Simulation summary

face-centered cubic Ru, (111) slab, 11.0 Å thick film / DFT-PBEsol / work function 5.24 eV; vs measured: Ru (P63/mmc): work function = 4.5 eV
double perovskite Cs₂AgInF₆ [Fm3̄m, cubic], (110) slab, 9.6 Å thick film / HSE06@PBE / ionization energy 7.65 eV
Bi1 Cl1 Se1 [Pnma, orthorhombic], (001) slab, 7.5 Å thick film / DFT-PBEsol / surface energy 0.10 J/m2
ordered Hf₀.₂₅Zr₀.₇₅N [Imm2, orthorhombic], (100) slab, 4.7 Å thick film / DFT-r2SCAN / work function 3.73 eV
Al2 Nb1 Ru4 Ti1 [R3̄m, rhombohedral], point defect Mo_Nb, 1 out of 4 / DFT (LDA) (remark: doubtful) / density of states within about 0.4 eV of the Fermi level 0.391 states/eV per atom
rutile SnO₂, (100) slab, 7.2 Å thick film / DFT-PBEsol / mean distance to the nearest neighbour 2.031 Å / distance between the film's outermost nuclei 6.892 Å / shortest distance between two atoms 2.012 Å
r-BN [R3m], sheet, 2 layers / DFT (LDA) / hole mass (harmonic mean over directions) 1.331 m_e
ordered Ge₂.₅Si₀.₅N₄ [I4̄, tetragonal] / DFT-PBEsol / elastic constant C13 163.6 GPa / elastic constant C33 288.3 GPa / elastic constant C44 157.1 GPa / Poisson's ratio (Hill average) 0.277 / Vickers hardness (empirical estimate) 16.10 GPa
ordered Sn₀.₅Ge₀.₅Te [P4/mmm, tetragonal] / DFT-r2SCAN / volume 29.6 Å³/atom
Ga2 Ni3 Sn2 [C2/m, monoclinic], (001) slab, 9.8 Å thick film / DFT (LDA) / density of states within about 0.2 eV of the Fermi level 0.359 states/eV per atom
NaCl-type TbSe, (110) slab, 4.1 Å thick film / MACE-MPA-0 (machine-learned potential) / surface energy 0.71 J/m2
zinc-blende CuO, point defect N_O, x_N = 25% / BLYP / density of states within about 0.4 eV of the Fermi level 0.808 states/eV per atom
FeI2 [P-3m1], sheet, 2 layers / DFT (LDA) / density of states within about 0.2 eV of the Fermi level 1.299 states/eV per atom / spin polarisation near the Fermi level -95.11 % / largest spin moment on one atom 3.376 μB
alpha-Cr, (110) slab, 4.0 Å thick film / DFT-PBE (remark: doubtful) / density of states within about 0.2 eV of the Fermi level 1.292 states/eV per atom
ordered In₀.₅Ga₀.₅As₀.₅Sb₀.₅ [R3m, rhombohedral], point defect P_As, biaxially strained by +1.5% in the ordered crystal's own (0001) plane, 1 out of 7 / DFT (LDA) / lattice constant a 4.332 Å / lattice constant c 20.89 Å / mean distance from the doped site to its 4 nearest neighbours 2.516 Å / change in volume per atom -0.345 %
ordered KTa₀.₅Nb₀.₅O₃ [Fm3̄m, cubic] / DFT-PBE / energy of mixing from KNbO3 and KTaO3 in the Pm-3m structure 0.786 meV/atom
N2 Na3 O6 P1 [Imm2, orthorhombic], (010) slab, 15.7 Å thick film / optB86b-vdW / ionization energy 5.45 eV
Cd3SeTe2 [P3m1], (11-20) surface, 9.2 Å film / Stillinger-Weber (force field) / surface energy 0.62 J/m2
hcp Al [P63/mmc], neutral N interstitial, 36-atom cell, from the pure elements / DFT-PBEsol / formation energy -1.18 eV
WSe2, Nb substituting for W in a sheet, 25% Nb / GFN1-xTB (tight binding) / calculated widest gap near the Fermi level 1.507 eV / calculated gap between filled and empty levels 0.000 eV
chalcopyrite ZnSiAs₂, (110) slab, 7.9 Å thick film / HSE03 / calculated band gap 0.99 eV; vs measured: bulk ZnSiAs2 (chalcopyrite, I-42d): band gap = 1.7 eV (300 K, direct)
diamond (C) / DFT (LDA) / calculated band gap 4.18 eV; vs measured: band gap = 5.5 eV (diamond, bulk)
wurtzite ZnS [P6₃mc, hexagonal], point defect Hᵢ⁰, 36-atom supercell at -0.5% (0001) epitaxial strain / RPBE (remark: doubtful) / net spin moment of the cell 1 μB
Zn3CdTe2Se2 [Cmm2] / DFT-PBEsol / formation energy -0.49 eV/atom